Calculated properties

BLYP run on NbTaAg6S8 (P-4m2, no. 115) finished: hole mass (harmonic mean over directions) = 0.917 m_e
SG4 run on CaPd7 (Fm-3m) finished: density of states within about 0.2 eV of the Fermi level = 1.369 states/eV per atom, shear modulus (Hill average) = 51.36 GPa, Young's modulus (Hill average) = 139.1 GPa, elastic constant C11 = 197.9 GPa, elastic constant C12 = 139.7 GPa, elastic constant C44 = 75.13 GPa
HSE06 run on Mg2CdZn2Se5 (Imm2) finished: calculated smallest direct gap = 2.514 eV
PBEsol run on SnRhNb half-Heusler finished: shear modulus (Hill average) = 69.32 GPa, Young's modulus (Hill average) = 183.5 GPa, elastic constant C11 = 261.2 GPa, elastic constant C12 = 129.9 GPa, elastic constant C44 = 71.86 GPa
r²SCAN run on AlPtCaSr (R3m, no. 160) finished: density = 4.582 g/cm³, mean distance to the nearest neighbour = 2.860 Å, lattice constant a = 4.302 Å, lattice constant c = 23.73 Å, mean distance from the Sr site to its 6 nearest neighbours = 3.322 Å
HSE06 run on ScGeSbTe4 (R3m, no. 160), +3% biaxial strain in the (0001) plane, other dimensions held finished: calculated smallest direct gap = 0.531 eV
r²SCAN run on NaYSSe (R3m) finished: mean lattice thermal conductivity at 300 K = 3.747 W/(m K), lattice thermal conductivity across the c axis at 300 K = 4.902 W/(m K), lattice thermal conductivity along the c axis at 300 K = 1.438 W/(m K), mean lattice thermal conductivity at 300 K with a single isotope of each element = 3.797 W/(m K)
HSE06 run on NbBe5O6 (C2/m, no. 12) finished: volume = 7.9 Å³ per atom
PBEsol run on Zn2Hg2Se3Te (P3m1) finished: lowest optical phonon at the zone centre (negative if imaginary) = 19.69 cm⁻¹
TM run on CoRu2Mo (P4/mmm, no. 123) finished: volume = 13.1 Å³ per atom
r2SCAN-L run on AlGaB2N4 (Pm, no. 6), -3% biaxial strain in the (010) plane finished: energy relative to the unstrained cell = 32.45 meV/atom, mean in-plane stress, positive in tension = -21.27 GPa
PBEsol run on Al4Hf2La (I4/mmm, no. 139) finished: density of states within about 0.2 eV of the Fermi level = 0.931 states/eV per atom, elastic constant C11 = 163.5 GPa, elastic constant C12 = 67.34 GPa, elastic constant C13 = 54.32 GPa, elastic constant C33 = 122.6 GPa, elastic constant C44 = -12.97 GPa
GW (G0W0@HSE06) run on gallium niobate (GaNbO4) (I-4, no. 82), +2% uniaxial strain along [110], other dimensions held finished: calculated smallest direct gap = 7.521 eV
r²SCAN run on Zn2SeTe (R3m, no. 160), +3% biaxial strain in the (0001) plane finished: calculated smallest direct gap = 1.019 eV [experiment: unstrained ZnSe0.5Te0.5 (alloy, F-43m): band gap = 2.12 eV]
r²SCAN run on Hf2CN4 (P-3m1) finished: mean electron effective mass = 0.91 electron masses
PBEsol run on ZnLi3 (I4/mmm, no. 139), on the lattice of Pd3Zn (remark: without LO-TO splitting) finished: highest zone-center phonon frequency = 445 cm⁻¹